CuCd3InS5 (space group P1) | DFT-r2SCAN | net magnetic moment 0.00 μB/atom
Sc2MoO6 (space group P42/mnm) | an optimally tuned hybrid (PBE-based) | tuned share of exact exchange at short range 20.2 % | spread of the Wannier function that it's tuned on 1.20 Å²
(001) ZnAlAsSe surface (space group Pmm2) | DFT-r2SCAN (remark: may be polar) | surface energy 0.81 J/m2
(02-21) V6Mo surface (space group R-3) | DFT-r2SCAN | work function 4.01 eV
Rb2SiAs2 (space group Ibam) | DFT-HSE06 | volume 32.7 Å³/atom
Mn3Co20B6 (space group Fm-3m) | time-dependent r2SCAN | main peak of electron energy loss by TDDFT 25.7 eV
zinc-blende CdSe | evGW0 from r2SCAN | least direct gap by evGW0 1.79 eV; vs measured: band gap = 1.7 eV (zincblende, 300 K)
MnPtAl (space group P-62m) | DFT-r2SCAN | density 10.07 g/cm³ | energy above competing phases 134 meV/atom | cohesive energy 4.86 eV/atom | states at Fermi level 0.31 per eV per atom
Cd2TeS (space group I-42d) | r2SCAN+rVV10 | density 5.42 g/cm³ | energy above competing phases 19 meV/atom | cohesive energy 2.69 eV/atom
Y5BS4 (space group C2/m) | DFT-r2SCAN | calculated band gap 0.00 eV
Cd(C5H3O2N2)(N3) (space group P21/c) | r2SCAN+D4 (remark: without LO-TO splitting) | highest zone-center phonon frequency 3205 cm-1
Ruddlesden-Popper Ba2ZrO4 | DFT-r2SCAN | shear modulus 59 GPa | Young's modulus 152 GPa
dolomite-type BaSn(BO3)2 | r2SCANh | net magnetic moment 0.00 μB/atom
GeAs2Te4 (space group R-3m) | r2SCAN+rVV10 | net magnetic moment 0.00 μB/atom
TbGaO3 (space group Pnma) | DFT-r2SCAN | shear modulus 94 GPa | Young's modulus 245 GPa
InAlSeS2 (space group Cmc21) | DFT-r2SCAN | bulk modulus 26 GPa